We ran r2SCAN with a full core hole on an O atom (neighbours Ga at 1.94 Å (which has 5 O), In at 2.08 Å (6 O), Zn at 2.12 Å (5 O), In at 2.39 Å (6 O); 2.18 Å from the defect) at an O vacancy (charge +2; the missing O was bonded to 1 In and 3 Zn; nearest metals Zn at 2.0 Å, Zn at 2.1 Å, In at 2.3 Å, Zn at 2.6 Å and In at 3.2 Å) in InGaZnO4 in the amorphous phase (1 eV smearing, energy calibration from the experimental ZnO peak position) (remark: not checked against measurements; a learned potential made the glass) and found that its O K-edge absorption intensity at the top of peak 1 of 3 (as a cross section) is 1.14 Mb, its O K-edge absorption cross section at the 2nd of 3 peaks is 0.55 Mb and its absolute height of the 3rd of 3 oxygen K-edge absorption peaks is 0.66 Mb.
We ran r2SCAN with a full core hole on an O atom (neighbours Ga at 1.84 Å (which has 4 O), Ga at 1.87 Å (4 O), Ga at 2.08 Å (5 O); 3.33 Å from the defect) at an O vacancy (charge +2; the missing O was bonded to 3 Ga; nearest metals Ga at 2.2 Å, Ga at 2.3 Å, Ga at 2.7 Å, Ga at 3.3 Å and Ga at 3.8 Å) in Ga2O3 in the amorphous phase (1 eV smearing, energy calibration from the experimental ZnO peak position) (remark: not checked against measurements; a learned potential made the glass) and found that its O K-edge absorption intensity at the top of peak 1 of 2 (as a cross section) is 1.31 Mb and its O K-edge absorption cross section at the 2nd of 2 peaks is 0.73 Mb.
When an O atom (neighbours Ga at 1.93 Å (which has 4 O), Ga at 2.09 Å (6 O), In at 2.14 Å (6 O), In at 2.33 Å (6 O)) in amorphous oxide with a metal composition of In:Ga:Zn = 1:2:1 (defect-free, melt-quenched sample 3, broadened by 1 eV, energy scale aligned to the experimental peak of ZnO) is calculated with LAK with a full core hole on r2SCAN geometries (remark: not checked against measurements; a learned potential made the glass), the O K-edge absorption intensity at the top of peak 1 of 2 (as a cross section) is 1.16 Mb and the O K-edge absorption cross section at the 2nd of 2 peaks is 0.88 Mb.
When an O atom (neighbours Ga at 1.80 Å (which has 4 O), Zn at 1.87 Å (4 O), In at 2.14 Å (6 O)) in amorphous oxide with a metal composition of In:Ga:Zn = 1:1:2 (defect-free, melt-quenched sample 4, broadened by 1 eV, energy scale aligned to the experimental peak of ZnO) is calculated with r2SCAN with a full core hole (remark: not checked against measurements; a learned potential made the glass), the O K-edge absorption intensity at the top of peak 1 of 4 (as a cross section) is 1.04 Mb, the O K-edge absorption cross section at the 2nd of 4 peaks is 0.75 Mb, the absolute height of the 3rd of 4 oxygen K-edge absorption peaks is 0.76 Mb and the O K-edge NEXAFS peak height (absolute cross section, 4th of 4 peaks) is 0.34 Mb.
When an O atom (neighbours Ga at 1.85 Å (which has 5 O), Ga at 1.92 Å (5 O), In at 2.19 Å (6 O)) in amorphous indium gallium oxide with an atomic In:Ga ratio of 3:1 (defect-free, melt-quenched sample 4, broadened by 1 eV, energy scale aligned to the experimental peak of ZnO) is calculated with r2SCAN with half a core hole (remark: not checked against measurements; a learned potential made the glass), the O K-edge absorption intensity at the top of peak 1 of 3 (as a cross section) is 1.23 Mb, the O K-edge absorption cross section at the 2nd of 3 peaks is 0.94 Mb and the absolute height of the 3rd of 3 oxygen K-edge absorption peaks is 0.55 Mb.
When an O atom (neighbours Zn at 1.90 Å (which has 4 O), In at 2.03 Å (6 O), In at 2.05 Å (6 O)) in amorphous oxide with a metal composition of In:Ga:Zn = 3:1:2 (sample from quench run 4, no defects, structurally rearranged to lower energy, line broadening of 1 eV, absolute energy scale set by the measured peak of ZnO) is calculated with r2SCAN with a full core hole (remark: not checked against measurements; a learned potential made the glass), the O K-edge absorption intensity at the top of peak 1 of 2 (as a cross section) is 0.98 Mb and the O K-edge absorption cross section at the 2nd of 2 peaks is 0.88 Mb.
We ran LAK with a full core hole on r2SCAN geometries on an O atom (neighbours Zn at 1.88 Å (which has 4 O), Zn at 2.02 Å (4 O), In at 2.06 Å (5 O), Zn at 2.25 Å (5 O)) in amorphous indium zinc oxide with an atomic In:Zn ratio of 1:1 (defect-free, melt-quenched sample 4, broadened by 1 eV, energy scale aligned to the experimental peak of ZnO) (remark: not checked against measurements; a learned potential made the glass) and found that its O K-edge absorption intensity at the top of peak 1 of 4 (as a cross section) is 0.88 Mb, its O K-edge absorption cross section at the 2nd of 4 peaks is 0.82 Mb, its absolute height of the 3rd of 4 oxygen K-edge absorption peaks is 0.83 Mb and its O K-edge NEXAFS peak height (absolute cross section, 4th of 4 peaks) is 0.41 Mb.
When an O atom (neighbours In at 2.05 Å (which has 5 O), In at 2.09 Å (5 O), In at 2.17 Å (5 O); 2.78 Å from the defect) at an O vacancy (charge +2; the missing O was bonded to 4 In; nearest metals In at 2.1 Å, In at 2.2 Å, In at 2.9 Å, In at 3.0 Å and In at 3.9 Å) in In2O3 in the amorphous phase (1 eV smearing, energy calibration from the experimental ZnO peak position) is calculated with LAK with a full core hole on r2SCAN geometries (remark: not checked against measurements; a learned potential made the glass), the O K-edge absorption intensity at the top of peak 1 of 4 (as a cross section) is 1.16 Mb, the O K-edge absorption cross section at the 2nd of 4 peaks is 0.76 Mb, the absolute height of the 3rd of 4 oxygen K-edge absorption peaks is 0.44 Mb and the O K-edge NEXAFS peak height (absolute cross section, 4th of 4 peaks) is 0.42 Mb.
When an O atom (neighbours Ga at 1.95 Å (which has 5 O), Zn at 2.00 Å (4 O), In at 2.10 Å (5 O), In at 2.35 Å (6 O)) in amorphous oxide with a metal composition of In:Ga:Zn = 3:1:1 (defect-free, melt-quenched sample 2, broadened by 1 eV, energy scale aligned to the experimental peak of ZnO) is calculated with r2SCAN with half a core hole (remark: not checked against measurements; a learned potential made the glass), the O K-edge absorption intensity at the top of peak 1 of 2 (as a cross section) is 1.39 Mb and the O K-edge absorption cross section at the 2nd of 2 peaks is 0.91 Mb.
When an O atom (neighbours Zn at 1.88 Å (which has 4 O), Zn at 1.94 Å (3 O), In at 2.11 Å (5 O), Zn at 2.41 Å (5 O); 3.21 Å from the defect) at an O vacancy (charge 0; the missing O was bonded to 1 Ga and 3 Zn; nearest metals Zn at 1.5 Å, Zn at 1.6 Å, Zn at 1.9 Å, Ga at 2.6 Å and Zn at 3.1 Å) in amorphous oxide with a metal composition of In:Ga:Zn = 1:3:6 (1 eV smearing, energy calibration from the experimental ZnO peak position) is calculated with r2SCAN with a full core hole (remark: not checked against measurements; a learned potential made the glass; includes a lasting rearrangement of the glass), the O K-edge absorption intensity at the top of peak 1 of 4 (as a cross section) is 0.77 Mb, the O K-edge absorption cross section at the 2nd of 4 peaks is 0.89 Mb, the absolute height of the 3rd of 4 oxygen K-edge absorption peaks is 0.59 Mb and the O K-edge NEXAFS peak height (absolute cross section, 4th of 4 peaks) is 0.37 Mb.
We ran LAK with a full core hole on r2SCAN geometries on an O atom (of a hydroxyl; neighbours Zn at 2.16 Å (which has 5 O), In at 2.20 Å (6 O), In at 2.26 Å (6 O); H at 0.977 Å; 0.98 Å from the defect) at interstitial H (charge +1; as a hydroxyl; nearest metals Zn at 2.5 Å, Zn at 2.5 Å, In at 2.6 Å, Zn at 2.7 Å and In at 2.7 Å) in amorphous oxide with a metal composition of In:Ga:Zn = 1:1:4 (1 eV smearing, energy calibration from the experimental ZnO peak position) (remark: not checked against measurements; a learned potential made the glass; includes a lasting rearrangement of the glass) and found that its O K-edge absorption intensity at the top of peak 1 of 2 (as a cross section) is 1.29 Mb and its O K-edge absorption cross section at the 2nd of 2 peaks is 0.83 Mb.